Crystal, Space group, Case, Theory, Result
Au2Pt7, P-31m, in the Ru2Pt7 lattice, MACE-MPA-0 (machine-learned potential), G_VRH 67.48 GPa; E_VRH 188.3 GPa; C11 412.9 GPa; C12 258.9 GPa; C13 235.4 GPa; C33 414.8 GPa
Mn5Hg, Cmmm, -, MACE-MPA-0 (machine-learned potential), G_VRH 58.59 GPa; E_VRH 149.0 GPa; isotropic Poisson ratio (VRH) 0.272; longitudinal acoustic velocity (polycrystalline average) 4.358 km s⁻¹; S-wave velocity of the polycrystalline material 2.439 km s⁻¹; θ_D^el 340.7 K
GaB2NP2, P3m1, -, SevenNet-0 (machine-learned potential), G_VRH 42.26 GPa; E_VRH 113.6 GPa; C11 200.1 GPa; C12 95.77 GPa; C13 80.57 GPa; C33 183.8 GPa
Co2O3, Ia-3, -, DFT (PBEsol), G_VRH 122.5 GPa; E_VRH 317.6 GPa; C11 407.1 GPa; C12 186.1 GPa; C44 131.2 GPa
BaFe2Si, P63/mmc, -, MACE-MPA-0 (machine-learned potential), G_VRH 34.70 GPa; E_VRH 89.83 GPa; C11 182.5 GPa; C12 78.75 GPa; C13 23.44 GPa; C33 95.60 GPa
SrFe2Ga5, Immm, -, PET-OMat-S (machine-learned potential), G_VRH 31.00 GPa; E_VRH 77.70 GPa; isotropic Poisson ratio (VRH) 0.253; longitudinal acoustic velocity (polycrystalline average) 3.872 km s⁻¹; S-wave velocity of the polycrystalline material 2.227 km s⁻¹; θ_D^el 279.9 K
Mg5ZnSe5Te, P3, -, PET-OMat-S (machine-learned potential), G_VRH 16.83 GPa; E_VRH 44.82 GPa; C11 68.90 GPa; C12 35.86 GPa; C13 29.25 GPa; C33 72.19 GPa
Ba3GeO4, P4/mmm, -, MACE-MPA-0 (machine-learned potential), G_VRH 33.21 GPa; E_VRH 84.34 GPa; C11 114.9 GPa; C12 50.68 GPa; C13 33.29 GPa; C33 92.19 GPa
Zn6MnO8, Fm-3m, -, MACE-MPA-0 (machine-learned potential), G_VRH 52.83 GPa; E_VRH 142.9 GPa; C11 209.6 GPa; C12 137.3 GPa; C44 68.10 GPa; isotropic Poisson ratio (VRH) 0.352
SrCu2O4, I41/a, -, SevenNet-0 (machine-learned potential), G_VRH 34.35 GPa; E_VRH 93.06 GPa; C11 135.7 GPa; C12 68.18 GPa; C13 87.84 GPa; C33 255.5 GPa
SrAg4Zn, P-6m2, -, HISS, G_VRH 26.03 GPa; E_VRH 68.09 GPa; C11 89.44 GPa; C12 36.72 GPa; C13 41.90 GPa; C33 116.9 GPa
Pb2AlNbO6, Fm-3m, -, PET-OMat-S (machine-learned potential), G_VRH 84.70 GPa; E_VRH 217.4 GPa; C11 257.7 GPa; C12 122.4 GPa; C44 98.41 GPa; isotropic Poisson ratio (VRH) 0.284